| formula | space group | system | theory | result |
|---|---|---|---|---|
| ordered Zn₀.₅Cd₀.₅HOF | Pm, no. 6 | - | LC-ωPBE | theoretical min. direct gap 9.813 eV |
| Ba₃PdO₄ | I4/mmm, no. 139 | - | GW (G0W0 from r²SCAN) | theoretical min. direct gap 3.303 eV |
| MgCdSnS₃ | P3m1, no. 156 | +1% biaxial strain parallel to (112̄0), zero out-of-plane strain | r²SCAN+D3(BJ) | theoretical min. direct gap 1.585 eV |
| In4BAs2PSb2 | Cm | -2.4% biaxial strain in the (001) plane | hybrid DFT (HSE06) | theoretical min. direct gap 0.405 eV; total energy per atom referenced to zero strain 11.13 meV atom⁻¹; average in-plane stress (σxx + σyy)/2 (tensile > 0) -2.851 GPa |